Crystal; Symmetry; Functional; Remark; Average volume per atom [Å^3/atom]
GaSc3N3As; P3m1; PET-OMAD-S (machine-learned potential); doubtful: it relaxed to a cell whose proportions differ from the given one's by over 8%; 15.6